First-principles data

Calculations on a neutral Hf vacancy (site 2 of 2) in Hf3NbC4 [R-3m] (32-atom cell, from the pure elements) with PET-MAD-S 1.6 (machine-learned potential) yield a formation energy of 8.98 eV.
Calculations on neutral C at an interstitial site (Cᵢ) in rhombohedral nickel monoaluminide [R3̄m] (32-site supercell, μ_Ni at the Ni-rich limit) with MACE-MPA-0 (machine-learned potential) yield a formation energy of 1.41 eV.
Calculations on a neutral S vacancy (site 1 of 3) in Mo2S3Se [P-3m1] (36-atom cell, from the pure elements) with PET-OMat-S+D3(BJ) (machine-learned potential) yield a formation energy of 3.42 eV.
Calculations on neutral As on the In site (AsIn) in rhombohedral InBiAsSb [R3m] (28-atom supercell, elemental reference states) with GGA-PBEsol (remark: doubtful) yield a formation energy of -0.15 eV.